| Formula | Symmetry | System | Functional | Remark | Surface energy γ [J m⁻²] |
|---|---|---|---|---|---|
| Ba8LaRh7F40 | P-1, #2 | (010) surface plane | DFT (r2SCAN) | perhaps lowered by a distortion | 0.45 |
| Mn6FeZnN2 | P4/mmm | (001) surface | DFT (r2SCAN) | - | 1.36 |
| Sc2CS | R-3m, #166 | (10-14) surface plane | DFT (r2SCAN) | - | 0.97 |
| MnCo5Al2 | P4/mmm | (112) surface | DFT (r2SCAN) | - | 2.38 |
| C15 ScFe2 | - | (110) surface plane | DFT (r2SCAN) | - | 2.07 |
| Ac3Rh2 | R-3c, #167 | (01-12) surface plane | DFT (r2SCAN) | - | 0.69 |
| pyrite-type Ir3Te8 | R-3, #148 | (11-20) surface plane | r²SCAN+rVV10 | - | 0.85 |
| C15 ZrCo2 | Fd-3m, #227 | (210) surface plane | DFT (r2SCAN) | - | 2.38 |
| ThNi2Ge2 | I4/mmm, #139 | (001) surface plane, no spin | DFT (r2SCAN) | - | 1.60 |
| CaTi2N3 | P-3m1, #164 | (01-13) surface plane | DFT (r2SCAN) | - | 1.38 |
| AgMg2InSe4 | Cm, #8 | (31-3) surface plane | DFT (r2SCAN) | - | 0.44 |
| Mn2Co3Al | P-3m1, #164 | (10-13) surface plane | DFT (r2SCAN) | - | 2.51 |
| RbPrZnSe3 | Cmcm, #63 | (041) surface plane | DFT (r2SCAN) | - | 0.35 |
| Al3SiCN3 | Pm, #6 | (001) surface plane | DFT (r2SCAN) | may be polar | 2.32 |
| KSnAs | P63mc, #186 | (0001) surface plane | DFT (r2SCAN) | - | 0.44 |
| W24Mo7Sb | Fm-3m | (110) surface | DFT (r2SCAN) | - | 3.21 |
| NiGeSb | Pbca, #61 | (010) surface plane, no spin | r²SCAN+rVV10 | - | 0.96 |
| PbCd2O4 | Pbam | (101) surface | DFT (r2SCAN) | - | 0.95 |
| IrSi64 | R-3m, #166 | (12-32) surface plane | DFT (r2SCAN) | perhaps lowered by a distortion | 1.42 |
| LiNb7O12 | P21/c | (111) surface | DFT (r2SCAN) | perhaps lowered by a distortion | 1.03 |
| LaMg4Cu2 | P42/mnm, #136 | (111) surface plane | DFT (r2SCAN) | - | 1.02 |
| Ti2Ge3 | Cmce | (111) surface | DFT (r2SCAN) | - | 1.30 |
| Pb4Sn11MoTe16 | I4/mmm, #139 | (133) surface plane | r²SCAN+rVV10 | - | 0.40 |
| PbTb5Te4 | I4/m, #87 | (130) surface plane | r²SCAN+rVV10 | - | 0.64 |